Computed values

crystal  case  theory  magnetic moment within the Re's atomic spheres (at 15.95 fs) [μB]  magnetic moment within the Re's atomic spheres (at 33.37 fs) [μB]  magnetic moment within the Re's atomic spheres (at 49.44 fs) [μB]  magnetic moment within the Re's atomic spheres (at 71.63 fs) [μB]  magnetic moment within the Re's atomic spheres (at 98.39 fs) [μB]  magnetic moment within the Re's atomic spheres (at 125.72 fs) [μB]
bare (0001) face of Re  recoil ejection of Re from the surface, topmost Re, 9-fold coordinated to Re atoms of the surface, recoiling along the outward normal with an initial 11.34 eV, lateral cell area 0.79 nm², 0 K, single MD trajectory  r2SCAN molecular dynamics  0.00  2.26  3.14  3.96  4.37  4.59